Simulation summary

Crystal; Space group; System; Functional; Remark; Principal titanium-47 hyperfine parameter closest to zero [MHz]; ⁴⁷Ti hyperfine matrix eigenvalue with the second-largest absolute value [MHz]; Principal value of A(⁴⁷Ti) with the largest magnitude [MHz]; Core contribution to A_iso(⁴⁷Ti) [MHz]
rutile TiO2; P42/mnm; Tc on Ti's site, charge 0, spin 3/2, about D2h symmetry, nucleus: Ti with 6 O at 1.93 to 2.00 Å, 3.57 Å from the atom with the most spin, mean of 4 alike; HSE; hardly checked against measurements for such a metal; -0.05; -0.17; -0.62; 0.25